r2SCAN+D3(BJ)-ATM gives YGa3O6 in R3 (-2% biaxial strain in the (0001) plane) an average electron effective mass of 0.32 m0. PBE+rVV10L predicts that Ru2Si in No. 189 (at 5 GPa) has a calculated energy band gap of 0.0 eV. PET-OMat-S (machine-learned potential) gives ordered Sn0.2Si0.8C in No. 82 a bulk modulus B of 186 GPa. MS2 predicts that B3 beryllium selenide (-1% uniaxial strain along [110]) has a strain energy of 0.883 meV per atom and a longitudinal stress in uniaxial tension (+) or compression (−) of -1.525 GPa. GGA-PBEsol gives ZnMn2Se4 in No. 227 (-1.5% biaxial strain in the (001) plane) a D_calc of 5.772 g/cm³, an average nearest-neighbour interatomic distance of 2.444 Å, a distance from manganese to the closest atom in its first coordination shell of 2.501 Å, a d_max from Mn to its first coordination shell of 2.539 Å and a strain component in the direction normal to (001) of 2.044 %. PW91 predicts that PdSi (palladium monosilicide) in No. 221 has a bulk modulus B of 136 GPa. LDA gives ZnSiO3 (zinc metasilicate) in No. 155 (remark: doubtful: it includes the strain energy of another functional's geometry) an E_f of -2.4 eV per atom. When ZnSiO3 (phase not stated) is measured, the formation enthalpy is -294.6 kcal/mol (298 K). GGA-PBE gives Hf2CoNi2Si4 in No. 44 an a of 3.866 Å, a cell parameter along the b axis of 6.505 Å, a unit cell dimension c of 11.15 Å, a D_calc of 7.648 g/cm³, an average nearest-neighbour interatomic distance of 2.404 Å and a distance from nickel to the closest atom in its first coordination shell of 2.347 Å. PET-OMat-S (machine-learned potential) gives VRuSi in P31m (remark: doubtful) a lowest optical-branch frequency at the BZ center (negative for an imaginary mode) of 49.39 cm⁻¹. r²SCAN gives K2LiSbI6 in Fm-3m an average electron effective mass of 0.36 m0. PET-MAD-S 1.6 (machine-learned potential) predicts that PbHgTe2 in No. 156 has an atomic volume of 41 Å3/atom. HSE gives Pb3S2Se in No. 164 (-3% biaxial strain in the (0001) plane) (remark: doubtful: the gap is so narrow that the bands may be crossed or inverted) a calculated energy band gap of 0.1 eV.